With DFT (PBEsol), we obtain for nitrogen replacing oxygen (site 5 of 6) in orthorhombic ordered Hf0.25Zr0.75O2 [Pmm2] (1 in every 16 substituted) a calculated largest energy gap near the Fermi level of 2.745 eV and a calculated ε(lowest unoccupied) − ε(highest occupied) of 0.206 eV. Calculations on trigonal ordered MoS1.75Se0.25 [P3m1] with hybrid DFT (HSE06) yield a calculated largest energy gap near the Fermi level of 1.107 eV and a calculated ε(lowest unoccupied) − ε(highest occupied) of 1.107 eV.